formula, symmetry, system, method, remark, work function [eV]
YCoGe2, Cmcm, "(100) surface, 6.1 Å film", r2SCAN+rVV10, -, 4.20
NiS2, Pnnm, "(100) surface, 4.5 Å film", HSE, -, 4.88
Ru5PdGa6, Immm, "(001) surface, 19.1 Å film", r²SCAN, -, 4.76
Sc5RhGa4, P4/mmm, "(110) surface, 7.0 Å film", HSE, -, 3.99
tetragonal Pd₄RhY₅ (110) surface, "P4/mmm, No. 123", 7.3 Å slab, r²SCAN, -, 3.40
rhombohedral Ag₄In (0001) surface, "R-3m, No. 166", 11.7 Å slab, r²SCAN, -, 4.39
tetragonal RuTa₄ (100) surface, "I4/m, No. 87", 3.6 Å slab, GGA-PBEsol, -, 4.07
cubic PdPtSc₂ (110) surface, "Fm-3m, No. 225", 6.9 Å slab, MS-PBEl, -, 3.60
tetragonal HfN₅Nb₄ (100) surface, "I4/m, No. 87", 3.5 Å slab, EV93, -, 2.87
tetragonal Ge₂ScY₂ (101) surface, "P4/mbm, No. 127", 9.1 Å slab, r2SCAN+D3(BJ), -, 3.25
tetragonal Pd₃Sn (100) surface, "I4/mmm, No. 139", 4.1 Å slab, HSE, -, 4.72
GaSc₃, -, "thin (10-10)-oriented layer, ~11 Å thick, outermost Sc replaced by Ti", r²SCAN, doubtful, 3.62